Computed values

r2SCAN with a full core hole gives the O atom (of those within 4 Å) whose 1s level changes most at an O vacancy (charge +2) in amorphous Ga-Zn oxide (Ga:Zn = 1:2) (remark: such values missed their lab check; a learned potential made the glass; most sites include a lasting rearrangement of the glass) a centre of gravity of the oxygen K-edge absorption spectrum in the range 528–548 eV (broadened by 1 eV, calibrated to the experimental ZnO peak), mean for the 5 sites with 2 Ga and 1 Zn nearest neighbours of 538.72 eV, a centre of gravity of the oxygen K-edge absorption spectrum in the range 528–548 eV (broadened by 1 eV, calibrated to the experimental ZnO peak), mean for the 4 sites with 2 Ga and 2 Zn nearest neighbours of 538.67 eV, a centre of gravity of the oxygen K-edge absorption spectrum in the range 528–548 eV (broadened by 1 eV, calibrated to the experimental ZnO peak), mean for the 6 sites with 1 Ga and 2 Zn nearest neighbours of 538.57 eV, a centre of gravity of the oxygen K-edge absorption spectrum in the range 528–548 eV (broadened by 1 eV, calibrated to the experimental ZnO peak), mean for the 10 sites with 1 Ga and 3 Zn nearest neighbours of 538.52 eV, an O K-edge onset shift relative to the same atom without the defect, averaged over 31 sites of -0.08 eV and a displacement of the oxygen K-edge absorption threshold energy from the same atom's defect-free value, minimum over 31 sites of -1.30 eV.